Calculated properties

compound & functional & remark & log10 k$_{HPL}$ at 100 °C (k in cm³/molecule/s) & log10 k$_{HPL}$ at 200 °C (k in cm³/molecule/s) & log10 k$_{HPL}$ at 300 °C (k in cm³/molecule/s) & log10 k$_{HPL}$ at 400 °C (k in cm³/molecule/s) \\
\hline
silyl-transfer reaction SnCl$_2$ + SiH$_2$Cl$_2$ → Sn(SiHCl$_2$)Cl + HCl in the gas phase & transition-state theory with Eckart tunneling on ωB97M-V//ωB97X-D3(BJ) & not checked against measurements & -34.5 & -30.3 & -27.5 & -25.5 \\
exchange reaction In(CH$_3$)$_3$(g) + BBr$_3$(g) → In(CH$_3$)$_2$Br(g) + BBr$_2$CH$_3$(g) & transition-state theory with Eckart tunneling on r2SCAN-D4//ωB97X-D3(BJ) & not checked against measurements & -17.7 & -17.3 & -16.9 & -16.7 \\